Simulation summary

interstitial O near the interface of amorphous HfO2 on amorphous In3GaZn2O8, 4.3 Å into the amorphous In3GaZn2O8 from interface 2, bonded to 1 In + 2 O at charge +2, bonded to 3 In + 1 Zn at charge -2
functional: HISS
remark: one site in one model; a metastable level in HSE06; the glass itself may hold the carrier; its depth differs with its charge; the same calculation in HSE06 missed its lab check
(+1/0) charge transition level above the VBM of amorphous In3GaZn2O8: 0.73 eV